Simulation summary

nickel monosilicide (space group P4/nmm, #129) / HSE / electronic DOS in a window of about ±0.2 eV centered on the Fermi energy 0.211 states/eV per atom / ⟨v$_F$⟩ 7.595 10⁵ m/s
rock salt hafnium carbide (space group Fm$\bar{3}$m, #225) / GGA-PBEsol / electronic DOS in a window of about ±0.2 eV centered on the Fermi energy 0.144 states/eV per atom / direction-averaged ω$_p$ 3.559 eV / ρ × λ (directional average) 26.97 10⁻¹⁶ Ω m²
Ti$_3$MoIr$_2$ (space group Cmmm, #65), +0.5% biaxial strain in the (001) plane / HISS / electronic DOS in a window of about ±0.2 eV centered on the Fermi energy 0.116 states/eV per atom / strain energy 1.282 meV/atom / mean in-plane stress (negative in compression) 2.811 GPa
AlPt2Si2 (space group C2/m) / r²SCAN+SOC / electronic DOS in a window of about ±0.2 eV centered on the Fermi energy 0.256 states/eV per atom
plutonium trichloride (space group P6$_3$/m, #176), +4.5% biaxial strain in the (0001) plane / WC (remark: doubtful) / electronic DOS in a window of about ±0.2 eV centered on the Fermi energy 2.080 states/eV per atom / spin polarisation of the electronic states near the Fermi level 100 %
Mo$_2$VRh (space group P4/mmm, #123) / GGA-PBEsol / electronic DOS in a window of about ±0.2 eV centered on the Fermi energy 1.048 states/eV per atom / ⟨v$_F$⟩ 3.041 10⁵ m/s / polycrystalline shear modulus in the Voigt-Reuss-Hill approximation 69.89 GPa / isotropic Young's modulus in the Voigt–Reuss–Hill (VRH) scheme 192.5 GPa / second-order elastic constant C$_{11}$ 334.4 GPa / second-order elastic constant C$_{12}$ 225.2 GPa
Zr$_4$AgGa (space group I422, #97), -2.4% uniaxial strain along [100], other dimensions held / GGA-PBEsol / electronic DOS in a window of about ±0.2 eV centered on the Fermi energy 1.076 states/eV per atom / strain energy 6.050 meV/atom / uniaxial tensile stress (negative in compression) -4.066 GPa
MgCu$_2$Cd (space group Fm$\bar{3}$m, #225) / mBEEF / electronic DOS in a window of about ±0.2 eV centered on the Fermi energy 0.260 states/eV per atom / ⟨v$_F$⟩ 13.00 10⁵ m/s